DFT results

1. tetragonal bismuth ferrite, +1.2% axial strain in the [110] direction: r2SCAN+rVV10 average transverse strain -0.427 %
2. ordered Sn₀.₅Si₀.₁₂₅Ge₀.₃₇₅ [No. 160], +0.75% axial strain in the [0001] direction: r2SCAN meta-GGA average transverse strain -0.157 %
3. Sn₂TiS₃Se₃ [No. 146], -2% axial strain in the [112̄0] direction: HSE06+D3 average transverse strain 0.524 %
4. NbPt3S3Se5 [P3m1], +2.25% uniaxial strain along [0001]: r2SCAN+D3(BJ) average transverse strain -0.222 %
5. ordered AlAs₀.₈Sb₀.₂ [No. 82], +1.5% axial strain in the [001] direction: HSE06 hybrid DFT average transverse strain -0.458 %
6. EuCsTe₂ [No. 194], +1.2% axial strain in the [0001] direction: DFT (PBEsol) average transverse strain -0.516 %
7. ScNi3Ga2 [P63/mmc], -3% uniaxial strain along [0001]: r2SCAN meta-GGA average transverse strain 0.721 %
8. ordered Hg₀.₂Zn₀.₈Te [No. 160], +1% axial strain in the [0001] direction: r2SCAN meta-GGA average transverse strain -0.242 %
9. Sb2Se2Te [R-3m], -1% uniaxial strain along [11-20]: HSE06+D3 average transverse strain 0.329 %
10. Cd4SSe2Te [P-4m2], +0.5% uniaxial strain along [001]: HSE06 hybrid DFT average transverse strain -0.203 %
11. NiTi₃S₆ [No. 148], +1.5% axial strain in the [11̄00] direction: r2SCAN meta-GGA average transverse strain -0.313 %
12. Co₄Rh₃Ni [No. 99], -1.5% axial strain in the [110] direction: DFT (PBEsol) average transverse strain 0.553 %
13. Ag12NiIn3 [P4/mmm], -1.2% uniaxial strain along [001]: r2SCAN meta-GGA average transverse strain 0.543 %
14. hexagonal boron nitride, -3.6% axial strain in the [11̄00] direction: r2SCAN+rVV10 average transverse strain 0.257 %
15. Ca₂H₃Br [No. 164], -0.8% axial strain in the [0001] direction: HSE06 hybrid DFT average transverse strain 0.113 %
16. KNaSrCaI6 [R3], +1% uniaxial strain along [11-20]: DFT (PBEsol) average transverse strain -0.386 %
17. RhFeTi₄ [No. 123], -1% axial strain in the [110] direction: r2SCAN meta-GGA average transverse strain 0.333 %
18. rhodochrosite (manganese carbonate), +2% axial strain in the [0001] direction: r2SCAN meta-GGA average transverse strain -0.476 %
19. NiPt₂PdGe₂ [No. 156], -1.5% axial strain in the [11̄00] direction: r2SCAN meta-GGA average transverse strain 0.633 %
20. ZrScP₂ [No. 166], +2.4% axial strain in the [0001] direction: r2SCAN meta-GGA average transverse strain -0.685 %
21. La₂STeH₂ [No. 164], +1% axial strain in the [11̄00] direction: HSE06 hybrid DFT average transverse strain -0.209 %
22. Zn₃Hg₃Se₄Te₂ [No. 156], -3% axial strain in the [0001] direction: r2SCAN meta-GGA average transverse strain 0.936 %
23. MnMg₆As₂ [No. 189], -1.5% axial strain in the [0001] direction: DFT (PBEsol) average transverse strain 0.453 %
24. Ga₂Co₄TaMg [No. 123], +1.5% axial strain in the [110] direction: r2SCAN meta-GGA average transverse strain -0.539 %
25. Cu₂BaS₂ [No. 139], -1.5% axial strain in the [110] direction: r2SCAN meta-GGA average transverse strain 0.547 %
26. stannite copper cadmium germanium selenide [No. 121], -2.4% axial strain in the [110] direction: r2SCAN meta-GGA average transverse strain 0.803 %
27. D019 GaFe₃, -1% axial strain in the [0001] direction: DFT (PBEsol) average transverse strain 0.217 %
28. Zn₂CdSeTe₂ [No. 156], +1.5% axial strain in the [112̄0] direction: HSE06 hybrid DFT average transverse strain -0.426 %
29. magnesium orthosilicate (Mg₂SiO₄) [No. 164], -0.75% axial strain in the [11̄00] direction: r2SCAN meta-GGA average transverse strain 0.195 %
30. IrTe₆Br₃ [No. 167], +1.5% axial strain in the [0001] direction: r2SCAN+rVV10 average transverse strain -0.401 %
31. Ti₂YLiO₆ [No. 146], -0.5% axial strain in the [112̄0] direction: HSE06 hybrid DFT average transverse strain 0.206 %
32. Ba4Mg4AlGa3 [I4mm], -1.5% uniaxial strain along [110]: r2SCAN meta-GGA average transverse strain 0.617 %